DFT results

Q: What does r2SCAN give for Ti→Pt substitution at the TiC(111)∥4H-SiC(0001) interface (3.05×10¹⁴ per cm²) (remark: a lone dopant may differ; an idealized interface; this method failed its lab check on Si and Ge)?
A: The energy with respect to the main interfacial site when replacing titanium in the first atomic layer of TiC is 0.00 eV and the substitutional impurity energy on the titanium site in the bulk region of TiC, referenced to the principal interface site is 2.07 eV.

Q: What does r²SCAN+rVV10 give for Pm-3m Ba3SnO(100) on I41/a CaMoO4(001) (remark: this method failed a lab check: work of separation)?
A: The work of separation W_sep is 1.46 J/m^2.